DFT results

PBEsol gives Ba2SrCu3As3 (R32) an average DOS within approximately ±0.4 eV of the Fermi level of 0.298 states/eV per atom. PBEsol predicts that GdFeO3-type BiNiO<sub>3</sub> has an average DOS within approximately ±0.4 eV of the Fermi level of 0.487 states/eV per atom. PBEsol predicts that In<sub>5</sub>Ga<sub>3</sub>As<sub>8</sub> (C2/m, no. 12) (remark: doubtful) has an average DOS within approximately ±0.4 eV of the Fermi level of 0.489 states/eV per atom. PBEsol predicts that TaVIr<sub>2</sub> (P4/mmm, no. 123) (P4/mmm-type order, 100% pairs of dissimilar atoms) has an average DOS within approximately ±0.4 eV of the Fermi level of 0.964 states/eV per atom. MVS gives IrCr<sub>2</sub>AsO<sub>8</sub> (Cmmm, no. 65) (remark: doubtful) an average DOS within approximately ±0.4 eV of the Fermi level of 0.223 states/eV per atom, a DOS spin polarization near E<sub>F</sub> of 93.38 % and a maximum site-projected spin moment of 2.644 μB. PBEsol predicts that AgCuHgGeS4 (Ama2) (on the lattice of AgCuHgGeSe4) (remark: doubtful: a control may not isolate what it is meant to, or may not be quite as described) has an average DOS within approximately ±0.4 eV of the Fermi level of 0.424 states/eV per atom. r²SCAN predicts that VSn<sub>2</sub> (Fddd, no. 70) has an average DOS within approximately ±0.4 eV of the Fermi level of 0.641 states/eV per atom. TPSS predicts that TaCoSi (Pnma, no. 62) has an average DOS within approximately ±0.4 eV of the Fermi level of 0.448 states/eV per atom. r²SCAN gives ZrNb<sub>3</sub>Se<sub>8</sub> (R-3m, no. 166) an average DOS within approximately ±0.4 eV of the Fermi level of 0.510 states/eV per atom. LDA predicts that Ni<sub>2</sub>Au<sub>4</sub>Cu<sub>3</sub>Sn<sub>3</sub> (P3m1, no. 156) (remark: doubtful: the cells may differ in a second way, such as a distortion that only some of them made, so their differences needn't come from the stated change) has an average DOS within approximately ±0.4 eV of the Fermi level of 0.464 states/eV per atom. r²SCAN gives Zr<sub>2</sub>TiV<sub>6</sub>Mn<sub>3</sub> (Immm, no. 71) (-0.5% uniaxial strain parallel to [001]) an average DOS within approximately ±0.4 eV of the Fermi level of 0.981 states/eV per atom, a strain energy of 0.204 meV atom⁻¹ and a longitudinal stress in uniaxial tension (+) or compression (−) of -1.112 GPa. PBEsol predicts that WNi3 (P21/m) has an average DOS within approximately ±0.4 eV of the Fermi level of 0.686 states/eV per atom. PBEsol predicts that VW<sub>3</sub>O<sub>8</sub> (Imm2, no. 44) has an average DOS within approximately ±0.4 eV of the Fermi level of 0.339 states/eV per atom. r²SCAN gives LiNbIrAl (P-42m) (-0.8% biaxial strain in the (100) plane) an average DOS within approximately ±0.4 eV of the Fermi level of 0.189 states/eV per atom, a strain energy of 1.441 meV atom⁻¹ and a mean in-plane stress (negative in compression) of -1.978 GPa. rev-vdW-DF2 gives HfSnS<sub>2</sub>Te<sub>2</sub> (Imma, no. 74) ((001) biaxial strain, ε<sub>∥</sub> = +2.4%, ε<sub>⊥</sub> = 0) an average DOS within approximately ±0.4 eV of the Fermi level of 0.397 states/eV per atom, a strain energy of 7.272 meV atom⁻¹ and a mean in-plane stress (negative in compression) of 1.565 GPa. v2-sregTM predicts that Ba<sub>3</sub>SrRh<sub>2</sub>O<sub>9</sub> (P-3m1, no. 164) has an average DOS within approximately ±0.4 eV of the Fermi level of 0.397 states/eV per atom, a DOS spin polarization near E<sub>F</sub> of -74.07 % and a maximum site-projected spin moment of 1.059 μB.